{"compound": "one added water molecule (whole or as two hydroxyls) in amorphous InGaZnO4 (cooled at 3 K/ps)", "system": "at a site beside a void where it rests at charge 0 as two hydroxyls, with O bonded to In at 2.20 Å, In at 2.29 Å, In at 2.44 Å, and O bonded to Ga at 1.91 Å, Zn at 1.98 Å, Fermi level at the conduction band minimum, against water vapour", "method": "DD-PBE0", "remark": "a learned potential made the glass; not checked against measurements, and a related check on crystals missed; without dispersion; one site in one model", "E^f (q = 0) [eV]": -1.00}
{"compound": "gas-phase ion-pair formation e⁻ + ZnEt(OEt) → Zn(OEt)⁻ + C2H5⁺ + e⁻", "method": "r²SCAN-D4//ωB97X-D3(BJ)", "remark": "not checked against measurements", "reaction threshold energy from thermochemistry at 0 K [eV]": 9.40}
{"compound": "gaseous SiCl2BrI", "system": "name: bromodichloroiodosilane", "method": "ωB97M-V//ωB97X-D3(BJ)", "cation energy change on optimisation from the neutral molecule's geometry [eV]": -0.41}
{"compound": "gaseous HfCp(NMe2)⁻", "system": "doublet, anion of: (cyclopentadienyl)(dimethylamido)hafnium", "method": "B2GP-PLYP-D3(BJ)//ωB97X-D3(BJ)", "remark": "spin-contaminated", "quartet-state electronic energy with respect to the doublet state [eV]": 0.52}